Mg3Y (Pm-3m) | HSE12 | near-Fermi-level density of states (DOS, window half-width ≈ 0.2 eV) 0.613 states/eV per atom | average Fermi velocity 6.464 10⁵ m/s
NbCu5 (F-43m), on the lattice of ZrCu5 | r2SCAN+SOC | near-Fermi-level density of states (DOS, window half-width ≈ 0.2 eV) 0.509 states/eV per atom
V4C3 (Cmmm) | vdW-DF-cx | near-Fermi-level density of states (DOS, window half-width ≈ 0.2 eV) 0.603 states/eV per atom
TiMoSSe3 (P3m1), (0001) in-plane biaxial strain of +1.6% | HSE06+D3(BJ) | near-Fermi-level density of states (DOS, window half-width ≈ 0.2 eV) 0.180 states/eV per atom | energy difference ΔE with respect to the unstrained lattice 6.992 meV/atom | average in-plane stress (tensile positive) 3.534 GPa